wurtzite GaN (P63mc), Mn on Ga's site next to interstitial Li, charge +1, spin 2, about C1 symmetry, nucleus: Ga with 4 N at 1.89 to 2.01 Å and 1 Li at 2.33 Å, 3.4 Å from the atom with the most spin by hybrid DFT (HSE06) → ⁶⁹Ga quadrupole coupling constant -24.1 MHz, quadrupolar asymmetry parameter η$_{Q}$ 0.54, N↑ − N↓ in the atom's Voronoi cell 0.008 electrons, local s-channel spin population (PAW-sphere projection) 0.004 electrons, spin-up minus spin-down p occupation in the atom's PAW sphere 0.005 electrons, atomic d spin population ρ$_{d}$ (PAW sphere) 0.001 electrons
monoclinic gallium sesquioxide, Pb$_{Ga}$ defect, charge 0, spin 1/2, on the Ga site with 6 O at a mean 2.00 Å, about Cs symmetry, nucleus: Ga with 4 O at 1.81 to 1.85 Å, 3.44 Å from the atom with the most spin, mean of 2 alike by r2SCAN on HSE06 geometries (remark: this charge is never the stable one) → ⁶⁹Ga quadrupole coupling constant 22.2 MHz, N↑ − N↓ in the atom's Voronoi cell 0.005 electrons